compound  space group  case  method  ΔH_sol(Os) [eV]  E_sol(Os) at the solubility limit [eV]  relaxation volume of the Os solute [Å³]
SnZr6Mg  P-6m2, no. 187  isolated Os impurity  DFT (r2SCAN)  0.54  1.79  -6.3
GaTi3C2 MAX phase  -  isolated Os impurity  DFT (r2SCAN)  0.24  0.84  -4.3
Zr4YN6  Cmcm, no. 63  isolated Os impurity  DFT (r2SCAN)  2.22  2.22  -6.7
ordered TiGe0.25Si0.75  P2_1/m, no. 11  isolated Os impurity  DFT (r2SCAN)  0.92  1.85  -3.7